Compound  Symmetry  System  Functional  Remark  Result
rocksalt CdO  -  O_i center  r²SCAN  -  binding energy (BE) of one additional O atom -1.55 eV; V(host + one O atom) − V(host) 13.9 Å^3; ΔM_tot of the cell on adding one O atom 0.00 μB
Ba3O9W2  R-3c  -  r²SCAN  -  separation between the self-trapped electron level and the bottom of the conduction band 1.97 eV; E_ST (electron) 0.74 eV
Rb16K7CuRh8Cl48  Cm  -  PBEsol  -  formation enthalpy -1.5 eV per atom
Sr3FeN3  P63/m  (10-11) surface  r²SCAN  on (10−11), with the saddle 0.71 eV below the gas  dissociative adsorption barrier of gas-phase NH3 (r2SCAN) 0.00 eV
Ni2Si3  P-3m1  -  r²SCAN  -  formation enthalpy -0.2 eV per atom
NiSi64  R-3m  O_i center  r²SCAN  with the framework broken  binding energy (BE) of one additional O atom 2.82 eV
BeN4Si2Zn  I-4  -  evGW0 from r²SCAN  -  evGW0 direct band gap 5.85 eV
Ta24TiW7  Fmmm  -  r²SCAN  -  average volume per atom 17 Å³/atom
K2Se5  P2_12_12_1  -  r²SCAN+rVV10  -  D_calc 3.87 g/cm3; E_hull (compound itself excluded from the hull) 9 meV/atom; cohesive energy 2.88 eV per atom
Te8Ti5  C2/m  ISPIN = 1  r²SCAN  -  average volume per atom 26 Å³/atom
Al7CuO48W12  P1  -  r²SCAN  -  calculated E_gap 1.4 eV
Ba2O6PrSb  R-3  -  r²SCAN  -  formation enthalpy -2.8 eV per atom